Simulation summary

Q: What does HSE06 hybrid DFT give for the Al6AsSb5 (100) surface in C2 (12.9 Å thick)?
A: The γ_surf is 0.62 J/m^2.

Task: estimate the r²SCAN+D3(BJ) result for neutral Au on the Pd site in MgPd2Au5 in Pbam (32-atom supercell, referenced to the pure elements).
Answer: defect formation energy 0.41 eV

Task: estimate the PET-OMat-S (machine-learned potential) result for Sc2ZrNiCu2Ga3 in Amm2 (remark: doubtful: it relaxed to a cell whose proportions differ from the given one's by over 8%).
Answer: mean atomic volume 16.2 Å³/atom

Q: What does SCAN+rVV10 give for V2Ti2O7 in P-1?
A: The directionally averaged hole effective mass (harmonic mean) is 2.165 m_e and the largest single-site spin moment (m_max) is 1.894 Bohr magnetons.

Task: estimate the HSE06 hybrid DFT result for a neutral N interstitial defect in Pt3Ag in P-6m2 (Pt-rich limit, 36-atom supercell) (remark: doubtful: it includes the strain energy of another functional's geometry).
Answer: defect formation energy 2.95 eV

Q: What does DFT (PBEsol) give for a Sb dopant on a Mo site in MoAl5 in C2/c (substituted fraction x = 1/6)?
A: The D(E) averaged from about 0.4 eV below to about 0.4 eV above EF is 0.374 states/eV per atom.

Q: What does r²SCAN+D3(BJ) give for Ga4Se3S in C2/m?
A: The directionally averaged hole effective mass (harmonic mean) is 0.365 m_e.

Task: estimate the DFT (PBEsol) result for Ta3MoAs3P in Cm (remark: without LO-TO splitting).
Answer: highest-frequency Γ mode without LO–TO splitting 388 cm⁻¹

Q: What does r2SCAN meta-GGA give for the Ta6Nb5 (100) surface in C2/m (17.6 Å thick)?
A: The work function φ is 3.50 eV.

Task: estimate the LAK result for the ScInS2 (11-20) surface in R-3m (7.4 Å thick) (remark: doubtful: it includes the strain energy of another functional's geometry).
Answer: γ_surf 0.57 J/m^2

Q: What does r2SCAN meta-GGA give for the Ti2MoAu (110) surface in P4/mmm (9.1 Å thick)?
A: The D(E) averaged from about 0.2 eV below to about 0.2 eV above EF is 0.760 states/eV per atom.

Task: estimate the HSE06+D3(BJ) result for a nanosheet of CuAsO2 in P-1 (2-layer).
Answer: ionization energy 5.23 eV

Task: estimate the HSE06 hybrid DFT result for a thin film exposing the (11-20) face of hafnium nitride (ca. 8 Å thick, outermost hafnium exchanged for zirconium).
Answer: work function φ 3.31 eV

Task: estimate the r2SCAN meta-GGA result for a W dopant on a Mn site (site 1 of 2) in Mn2FeNi in I-4m2 (substituted fraction x = 1/16).
Answer: a-axis lattice constant 3.616 Å, c-axis lattice parameter 7.849 Å, average bond length at the dopant site (12 nearest neighbors) 2.631 Å and relative change in mean atomic volume -0.250 %

Task: estimate the PET-OMat-S (machine-learned potential) result for MoNiP in Pnma.
Answer: bulk modulus 231 GPa

Task: estimate the r2SCAN meta-GGA result for Ca2PdNi3As4 in P-4m2.
Answer: D(E) averaged from about 0.4 eV below to about 0.4 eV above EF 0.534 states/eV per atom